Computed values

With r²SCAN, we obtain for Ti₄Zn₃Al [Pmmm, #47] a logarithmic derivative of the magnetic moment with respect to volume of 0.78 and a hydrostatic bulk modulus of 115 GPa.
Calculations on Cs₂Sn₃I₈ [C2/m, #12] with r²SCAN+rVV10 yield an atomic volume of 49.3 Å³/atom.
With HSE, we obtain for (H₃O)SbF₆ [I2₁3, #199] a theoretical bandgap of 7.45 eV.
Calculations on LaYIrPd [F4̄3m, #216] with r²SCAN yield a σ_abs/V for a small spherical nanoparticle in water at λ = 400–700 nm of 18 μm²/μm³ and a σ_abs/V for a small spherical nanoparticle in water at λ = 700–1350 nm of 5.8 μm²/μm³.
With r²SCAN, we obtain for Sr3AgAl3 [C2/m] an E_form of -0.22 eV atom⁻¹.
Calculations on Y₃Mg₇Ir₄ [C2/m, #12] with r²SCAN yield a ρλ along the worst axis of 30.1 ×10⁻¹⁶ Ω m².
Calculations on Ca₃Zn₈Sn₃ [Immm, #71] with r²SCAN yield an interband ε_2 at 3 eV of 14 and an interband ε_2 at 5 eV of 4.8.
Calculations on Li₄Ge₉O₂₀ [C2, #5] with r²SCAN yield a Ge 4s orbital occupancy per atom of 0.6, a germanium 4s band centre (filled states only, valence band top at zero) of -7.34 eV, a Ge 4p orbital occupancy per atom of 1.0, a germanium 4p band centre (filled states only, valence band top at zero) of -4.20 eV, an O 2p orbital occupancy per atom of 5.0 and an oxygen 2p band centre (filled states only, valence band top at zero) of -2.35 eV.